First-principles data

Crystal	Symmetry	System	Method	Remark	Result
zinc-blende silicon carbide	-	carbon-site cobalt	DFT-HSE06	this method missed its lab check on levels	emission FWHM at 300 K for electron capture in charge state +2 0.41 eV
disilicon dinitride oxide	Cmc2$_{1}$, no. 36	silicon-site vanadium	DD-RSH-CAM	this method missed its lab check on levels	emission FWHM at 300 K for electron capture in charge state 0 0.85 eV